Calculated properties

Rb2KCeF6 (P21/c)
functional: r2SCAN+U
ΔE_hull: 24 meV/atom
volumetric mass density: 3.68 g/cm³

YRhCuGe2 (I-4m2)
functional: r2SCAN
NN Cu–Ge separation: 2.44 Å
NN Rh–Ge separation: 2.44 Å
NN Y–Ge separation: 3.15 Å

Ag6MnGeS8 (#216)
functional: r2SCAN
per-atom electron population of the occupied Ge(4p) states: 2.2
per-atom electron population of the occupied S(3p) states: 4.7
occupied S 3p band centre relative to EF: -3.23 eV

CrZrTaO6 (P42nm)
functional: r2SCAN+U
per-atom electron population of the occupied O(2p) states: 4.9
oxygen 2p band centre (filled states only, valence band top at zero): -3.10 eV

Ag2SeS (#8)
functional: r2SCAN
interband contribution to ε2 at 0.5 eV: 24
interband contribution to ε2 at 0.75 eV: 42
interband contribution to ε2 at 1 eV: 44
interband contribution to ε2 at 1.25 eV: 29
interband contribution to ε2 at 1.5 eV: 18
interband contribution to ε2 at 2 eV: 11

C22H17As (P21)
functional: r2SCAN+rVV10
mean Bader charge on carbon atoms: -0.08 e
mean Bader charge on hydrogen atoms: 0.05 e
mean Bader charge on arsenic atoms: 0.92 e

IrTeSe2 (P1)
functional: r2SCAN
threshold photon energy ħω_ib for interband absorption: 0.84 eV
solar energy absorption of an opaque layer: 57 %
light transmittance τv of a 10 nm layer: 26 %
hyperbolic spectral bandwidth Δ(ħω): 0.00 eV
mean ε2 over 800–2500 nm (interband only, no Drude term): 4.7

MgNiAl9 (P63/mmc)
functional: r2SCAN
ωp: 5.16 eV
rms band velocity at the Fermi level: 7.63 ×10⁵ m/s
ρ0 × λ: 15.1 ×10⁻¹⁶ Ω m²
smallest principal plasma frequency: 5.04 eV
max. plasma freq.: 5.39 eV
product of resistivity and electron mean free path along the most favourable axis: 14.1 ×10⁻¹⁶ Ω m²

NaPb2ScO6 (R3)
functional: r2SCAN
mean Bader charge on sodium atoms: 0.88 e
mean Bader charge on lead atoms: 2.11 e
mean Bader charge on scandium atoms: 2.11 e
mean Bader charge on oxygen atoms: -1.20 e

Zr2Ti2C3 (#12)
functional: r2SCAN
average Bader volume of Zr: 14.0 Å3
average Bader volume of Ti: 11.1 Å3
average Bader volume of C: 14.5 Å3

Nb4InC2S (P-6m2)
functional: r2SCAN
volume per atom: 14.8 Å^3/atom

Rb2KAlP2 (#72)
functional: r2SCAN+rVV10
stiffness matrix element C44: 10.7 GPa
stiffness matrix element C55: 17.7 GPa
stiffness matrix element C66: 10.4 GPa

Ag15InSn4 (#123)
functional: r2SCAN
volume-normalised absorption cross-section of a small spherical particle in water over 400–700 nm: 20 μm²/μm³
volume-normalised absorption cross-section of a small spherical particle in water over 700–1350 nm: 1.7 μm²/μm³

TaNi4Rh (#216)
functional: r2SCAN
distance between nearest nickel atoms: 2.32 Å
NN Ni–Rh separation: 2.73 Å
NN Ta–Ni separation: 2.74 Å

Ba6MgPd (#38)
functional: r2SCAN
net magnetization: 0.006 T
Fermi-level spin polarization: -19 %

Sn2AsP (R-3m), 119Sn Mössbauer spectrum
functional: r2SCAN
isomer shift at Sn nuclei (CaSnO3 or SnO2 standard): 2.48 mm/s
quadrupole splitting ΔEQ of Sn: 0.00 mm/s